Calculated properties

1. HfTiCu (space group I4mm, tetragonal): DFT (r2SCAN) imaginary part of the interband dielectric function at 0.5 eV 64, imaginary part of the interband dielectric function at 0.75 eV 44, imaginary part of the interband dielectric function at 1 eV 40, imaginary part of the interband dielectric function at 1.25 eV 33, imaginary part of the interband dielectric function at 1.5 eV 25, imaginary part of the interband dielectric function at 2 eV 28
2. Y2ScRhAl3Ge2 (space group Amm2, orthorhombic): DFT (r2SCAN) imaginary part of the interband dielectric function at 0.5 eV 18, imaginary part of the interband dielectric function at 0.75 eV 8.1, imaginary part of the interband dielectric function at 1 eV 12, imaginary part of the interband dielectric function at 1.25 eV 21, imaginary part of the interband dielectric function at 1.5 eV 20, imaginary part of the interband dielectric function at 2 eV 19
3. ZrTi4Ru (space group C2/m, monoclinic): DFT (r2SCAN) imaginary part of the interband dielectric function at 0.5 eV 75, imaginary part of the interband dielectric function at 0.75 eV 45, imaginary part of the interband dielectric function at 1 eV 34, imaginary part of the interband dielectric function at 1.25 eV 31, imaginary part of the interband dielectric function at 1.5 eV 31, imaginary part of the interband dielectric function at 2 eV 27
4. Fe3Pt2 (space group I4/mmm, tetragonal): DFT (r2SCAN) imaginary part of the interband dielectric function at 0.5 eV 30, imaginary part of the interband dielectric function at 0.75 eV 19, imaginary part of the interband dielectric function at 1 eV 21, imaginary part of the interband dielectric function at 1.25 eV 30, imaginary part of the interband dielectric function at 1.5 eV 34, imaginary part of the interband dielectric function at 2 eV 28
5. NbPt12Ga3 (space group P4/mmm): DFT (r2SCAN) imaginary part of the interband dielectric function at 0.5 eV 24, imaginary part of the interband dielectric function at 0.75 eV 29, imaginary part of the interband dielectric function at 1 eV 32, imaginary part of the interband dielectric function at 1.25 eV 37, imaginary part of the interband dielectric function at 1.5 eV 32, imaginary part of the interband dielectric function at 2 eV 37
6. Hf2Co (space group C2/m, monoclinic): DFT (r2SCAN) imaginary part of the interband dielectric function at 0.5 eV 84, imaginary part of the interband dielectric function at 0.75 eV 47, imaginary part of the interband dielectric function at 1 eV 37, imaginary part of the interband dielectric function at 1.25 eV 33, imaginary part of the interband dielectric function at 1.5 eV 31, imaginary part of the interband dielectric function at 2 eV 24
7. BaPdZn6 (space group P4/mmm, tetragonal): DFT (r2SCAN) imaginary part of the interband dielectric function at 0.5 eV 93, imaginary part of the interband dielectric function at 0.75 eV 53, imaginary part of the interband dielectric function at 1 eV 39, imaginary part of the interband dielectric function at 1.25 eV 35, imaginary part of the interband dielectric function at 1.5 eV 36, imaginary part of the interband dielectric function at 2 eV 15
8. La2IrSi3 (space group Fmmm, orthorhombic): DFT (r2SCAN) imaginary part of the interband dielectric function at 0.5 eV 46, imaginary part of the interband dielectric function at 0.75 eV 31, imaginary part of the interband dielectric function at 1 eV 19, imaginary part of the interband dielectric function at 1.25 eV 17, imaginary part of the interband dielectric function at 1.5 eV 16, imaginary part of the interband dielectric function at 2 eV 18
9. Ca3Ga4Al4 (space group Immm, orthorhombic): DFT (r2SCAN) imaginary part of the interband dielectric function at 0.5 eV 33, imaginary part of the interband dielectric function at 0.75 eV 34, imaginary part of the interband dielectric function at 1 eV 33, imaginary part of the interband dielectric function at 1.25 eV 38, imaginary part of the interband dielectric function at 1.5 eV 43, imaginary part of the interband dielectric function at 2 eV 35
10. Pd5SnTe (space group P4/mmm, tetragonal): DFT (r2SCAN) imaginary part of the interband dielectric function at 3 eV 8.5, imaginary part of the interband dielectric function at 5 eV 6.2
11. LaMg3Co (space group P2_1/m, monoclinic): DFT (r2SCAN) imaginary part of the interband dielectric function at 3 eV 11, imaginary part of the interband dielectric function at 5 eV 3.8
12. Y5Se5S2 (space group C2/m, monoclinic): r2SCAN+rVV10 imaginary part of the interband dielectric function at 0.5 eV 3.8, imaginary part of the interband dielectric function at 0.75 eV 3.6, imaginary part of the interband dielectric function at 1 eV 4.1, imaginary part of the interband dielectric function at 1.25 eV 3.9, imaginary part of the interband dielectric function at 1.5 eV 2.1, imaginary part of the interband dielectric function at 2 eV 0.74
13. SrFeC (space group P4/nmm, tetragonal): r2SCAN+rVV10 imaginary part of the interband dielectric function at 3 eV 5.3, imaginary part of the interband dielectric function at 5 eV 5.4
14. Ce2AgO2S2 (space group P-3m1, trigonal): DFT (r2SCAN) imaginary part of the interband dielectric function at 0.5 eV 2.5, imaginary part of the interband dielectric function at 0.75 eV 0.58, imaginary part of the interband dielectric function at 1 eV 0.46, imaginary part of the interband dielectric function at 1.25 eV 0.34, imaginary part of the interband dielectric function at 1.5 eV 0.04, imaginary part of the interband dielectric function at 2 eV 0.57
15. LaZnSi2 (space group I4_1/amd, tetragonal): DFT (r2SCAN) imaginary part of the interband dielectric function at 3 eV 16, imaginary part of the interband dielectric function at 5 eV 7.6
16. Au14ZnGa (space group Cmmm, orthorhombic): DFT (r2SCAN) imaginary part of the interband dielectric function at 0.5 eV 96, imaginary part of the interband dielectric function at 0.75 eV 35, imaginary part of the interband dielectric function at 1 eV 18, imaginary part of the interband dielectric function at 1.25 eV 9.7, imaginary part of the interband dielectric function at 1.5 eV 6.4, imaginary part of the interband dielectric function at 2 eV 4.3
17. BaRhBi (space group C2/m, monoclinic): r2SCAN+rVV10 imaginary part of the interband dielectric function at 3 eV 9.1, imaginary part of the interband dielectric function at 5 eV 6.7
18. Au7Ga (space group Fm-3m, cubic): DFT (r2SCAN) imaginary part of the interband dielectric function at 3 eV 8.5, imaginary part of the interband dielectric function at 5 eV 5.2
19. LaIn4SnS8 (space group R3m, rhombohedral): r2SCAN+rVV10 imaginary part of the interband dielectric function at 3 eV 3.4, imaginary part of the interband dielectric function at 5 eV 8.1
20. NbNi4Al (space group C2/m, monoclinic): DFT (r2SCAN) imaginary part of the interband dielectric function at 0.5 eV 55, imaginary part of the interband dielectric function at 0.75 eV 37, imaginary part of the interband dielectric function at 1 eV 31, imaginary part of the interband dielectric function at 1.25 eV 23, imaginary part of the interband dielectric function at 1.5 eV 19, imaginary part of the interband dielectric function at 2 eV 18
21. La2PtSn3 (space group Pmm2): DFT (r2SCAN) imaginary part of the interband dielectric function at 3 eV 13, imaginary part of the interband dielectric function at 5 eV 8.7
22. Cu5GaP (space group P4/mmm, tetragonal): DFT (r2SCAN) imaginary part of the interband dielectric function at 3 eV 11, imaginary part of the interband dielectric function at 5 eV 7.0
23. CaPdTe (space group P6_3mc, hexagonal): DFT (r2SCAN) imaginary part of the interband dielectric function at 0.5 eV 3.5, imaginary part of the interband dielectric function at 0.75 eV 2.8, imaginary part of the interband dielectric function at 1 eV 2.6, imaginary part of the interband dielectric function at 1.25 eV 2.8, imaginary part of the interband dielectric function at 1.5 eV 3.7, imaginary part of the interband dielectric function at 2 eV 7.8
24. Sr2Ni2Ir (space group Immm, orthorhombic): DFT (r2SCAN) imaginary part of the interband dielectric function at 3 eV 10, imaginary part of the interband dielectric function at 5 eV 4.9